DFT results

compound, space group, method, remark, net magnetization [μB per atom]
HfPt6Sn, "P4/mmm, #123", r²SCAN, -, 0.00
NbMo2O6, "P4_2nm, #102", r2SCAN+U, -, 0.00
Mg7Zn16BeS24, "Pm, #6", r2SCANh, -, 0.00
K3Os2O8, "C2/m, #12", r²SCAN, the magnetic order is undecided, 0.00
CdAl4O7, C2/c, HSE06, -, 0.00
Tl2Cu2SnTe4, "Fmm2, #42", r2SCANh, -, 0.00
YAgTe2, "P-42_1m, #113", r2SCAN+rVV10, -, 0.00
La2Rh2In, P4/mbm, r²SCAN, -, 0.00
La4Se7S, "P1, #1", r2SCAN+rVV10, -, 0.00
CrSe2, "P-3m1, #164", r2SCAN+rVV10, -, 0.77
Hg2O(NO3), "P2_1/c, #14", r2SCAN+D4, -, 0.00
Mg15Zn8SnSe16S8, P1, r2SCANh, -, 0.00